Within r2SCAN, NaOs2P2 in I4/mmm is found to have a crystal density of 9.89 g/cc, an energy relative to the most stable decomposition products of 35 meV/atom, a cohesive energy per atom of 5.23 eV/atom and a total DOS at the Fermi energy of 0.50 per eV per atom. AlSnTe in R-3m was studied in r2SCAN+rVV10, where its crystal density equals 4.65 g/cc, its energy relative to the most stable decomposition products equals 45 meV/atom and its cohesive energy per atom equals 3.49 eV/atom. LuTaC2 in R-3m was studied in r2SCAN, where its crystal density equals 12.68 g/cc, its energy relative to the most stable decomposition products equals -97 meV/atom, its cohesive energy per atom equals 7.63 eV/atom and its total DOS at the Fermi energy equals 0.13 per eV per atom. La3Ga5SnO14 in P321 was studied in r2SCAN, where its crystal density equals 6.00 g/cc, its energy relative to the most stable decomposition products equals -3 meV/atom and its cohesive energy per atom equals 5.65 eV/atom. Within r2SCAN, AcBiSe in I4/mmm is found to have a crystal density of 8.87 g/cc, an energy relative to the most stable decomposition products of -67 meV/atom, a cohesive energy per atom of 4.45 eV/atom and a total DOS at the Fermi energy of 0.08 per eV per atom. LaTaO4 (lanthanum orthotantalate) in C2/c was studied in r2SCAN, where its crystal density equals 7.69 g/cc, its energy relative to the most stable decomposition products equals -50 meV/atom and its cohesive energy per atom equals 7.39 eV/atom. Within r2SCAN+rVV10, Se3SrTl4 in I4/mcm is found to have a crystal density of 8.27 g/cc, an energy relative to the most stable decomposition products of 28 meV/atom and a cohesive energy per atom of 3.32 eV/atom. Within r2SCAN, BiInSe2 in R-3m is found to have a crystal density of 6.96 g/cc, an energy relative to the most stable decomposition products of 107 meV/atom, a cohesive energy per atom of 2.86 eV/atom and a total DOS at the Fermi energy of 0.01 per eV per atom.